PtTe7Zn8 in F-43m / r²SCAN / enthalpy of formation -0.43 eV per atom
Pd3TiZn2 in P2/m / r²SCAN / rigidity modulus 38 GPa / Young's modulus 106 GPa
La47MgNi15O in Cm / r²SCAN / enthalpy of formation -0.23 eV per atom
PdTlPb in Fmmm / r²SCAN / mass density 12.40 g/cc / ΔE vs. competing phases 6 meV/atom / cohesion energy 3.19 eV per atom / N(EF) 0.39 per eV per atom
CsNO2 in P3121 / r²SCAN / enthalpy of formation -0.97 eV per atom [measured: CsNO2 (Pm-3m): formation enthalpy = -369.45 kJ/mol (298.15 K)]
Sm6MoO12 in R-3 / HSE / mean atomic volume 14.4 Å³/atom
CaNi2Ga2 in I4/mmm / r²SCAN / mass density 5.96 g/cc / ΔE vs. competing phases 52 meV/atom / cohesion energy 3.86 eV per atom / N(EF) 0.48 per eV per atom
AlIn3O6 in Pnma / r²SCAN / rigidity modulus 62 GPa / Young's modulus 163 GPa
B8Ca23O24Sb8Zn in P3 / r²SCANh / theoretical band gap with SOC 1.54 eV / mass density 3.45 g/cc / ΔE vs. competing phases 15 meV/atom
RbLi3(O2)2 in C2/m / r²SCAN / mass density 2.26 g/cc / ΔE vs. competing phases 166 meV/atom / cohesion energy 3.42 eV per atom
C2F4 (TFE) in P2_1/c / r²SCAN+rVV10 / enthalpy of formation -1.27 eV per atom
Mg4B6O13 in I-43m / r²SCAN / enthalpy of formation -2.78 eV per atom
Hf3Zr6N in Cmc21 / r²SCAN / magnetic moment 0.00 Bohr magnetons per atom
AuInS2(211) surface in P4_2/m / HSE06, as a correction to r²SCAN+rVV10 / ionization energy I from DFT-HSE06 6.91 eV / electron affinity χ of the lowest-energy surface calculated with HSE06 3.20 eV
Au3Mg4O12Rb3Sb2 in C2/m / r²SCAN / bulk modulus B0 108 GPa
Co5Fe in Cmmm / r²SCAN / enthalpy of formation -0.07 eV per atom
CGa7N7Si in R3m / r²SCAN / rigidity modulus 115 GPa / Young's modulus 288 GPa
Ag7O24V8 in Pm, neutral oxygen vacancy defect, under oxygen-rich conditions / r²SCAN / defect formation energy -0.17 eV
Na8Li2H(CH3)(CN2)4 in P-1 / derived from HSE06, and from the study of self-trapping (r²SCAN+rVV10, with the carrier's self-interaction removed), with any spin-orbit correction / theoretical energy gap, corrected for any spin-orbit coupling, minus the depth of the self-trapped hole (STH) state measured from the VBM 1.55 eV
HgGeTeO6 in P312 / r²SCAN+rVV10 / magnetic moment 0.00 Bohr magnetons per atom
Ca5S6Sc in P-3m1 / r²SCAN / mass density 2.76 g/cc / ΔE vs. competing phases 27 meV/atom / cohesion energy 5.06 eV per atom / N(EF) 0.15 per eV per atom
Al5Co2MnNi2(10-17) surface in R-3m / r²SCAN / surface energy γ 1.98 J/m^2
Na2CrO4 (sodium chromate) in Fddd / HSE / theoretical band-gap energy 4.07 eV
Ca2O4Zr(111) surface in Pbam / r²SCAN / r2SCAN energy change on adsorption of H2 without dissociation -0.15 eV